According to HSE06 hybrid DFT, RbBaP in F-43m (on the lattice of KBaP) has a calculated direct band gap of 1.866 eV and a 50th-percentile optical transition energy of 4.480 eV.

According to r2SCAN50+SOC, KLiCdS2 in C2/m has a calculated direct band gap of 5.487 eV.

According to HSE06 hybrid DFT, MgNa2SnSe4 in I-4 has a calculated direct band gap of 2.767 eV and a harmonic mean of the directional hole effective masses of 0.647 m₀.

According to r2SCAN+D3(BJ), α-WCl6 (shear strain of +4.5% between the [1-100] and [11-20] directions) has a calculated direct band gap of 1.949 eV.

According to HSE06@PBE, MgSnO3 in R32, rhombohedral has a calculated direct band gap of 4.042 eV.

According to GW (G₀W₀@HSE06), SnS2O8 in C2/m (at 1 GPa) has a calculated direct band gap of 6.503 eV.

At the GLLB-SC level, BaCu2O2 in I41/amd shows a calculated direct band gap of 3.480 eV.

At the r2SCAN meta-GGA level, Cu2HPSe4 in P1 shows a calculated direct band gap of 0.784 eV.